First-principles data

At the DFT (r2SCAN) level, hafnium replacing cadmium in zinc-blende cadmium telluride (1 in every 16 substituted) shows a lattice constant a of 6.571 Å, a mean distance from the doped site to its 4 nearest neighbours of 2.816 Å and a change in volume per atom of 0.644 %. At the hybrid DFT (HSE06) level, a neutral arsenic antisite on the aluminum site (next to 4 P) in orthorhombic ordered Ga0.25Al0.75P0.75As0.25 (Amm2, No. 38) (periodic cell with 32 atoms) shows a calculated widest gap near the Fermi level of 0.635 eV and a calculated gap between filled and empty levels of 0.635 eV. According to hybrid DFT (HSE06), a neutral indium antisite on the scandium site in orthorhombic Sc2IrInO8 (Cmmm, No. 65) (pure-element reservoirs, 24-atom supercell) (remark: doubtful: it includes the strain energy of another functional's geometry) has a formation energy of 5.53 eV. According to DFT (r2SCAN), hexagonal CuZn15 (P-6m2, No. 187) (remark: doubtful) has a density of states within about 0.4 eV of the Fermi level of 0.166 states/eV per atom.